Task: estimate the DFT-PBEsol result for the (111) TeS3 surface (space group Im-3m, #229) (9.6 Å slab) (remark: doubtful: it includes the strain energy of another functional's geometry).
Answer: E_surf 0.5 J/m^2

Task: estimate the DFT-PBEsol result for In4PAs2Sb (space group Cmmm, #65).
Answer: formation energy from the elements 0.0 eV/atom

Q: What does DFT-PBEsol give for the (10-10) hcp technetium surface (7.1 Å slab)?
A: The N(E) within ~0.2 eV of EF is 1.106 states/eV per atom.

Q: What does DFT-PBEsol give for the point defect Cl_C in a sheet of YCI (Cl doping level: 12.5%)?
A: The N(E) within ~0.4 eV of EF is 0.278 states/eV per atom.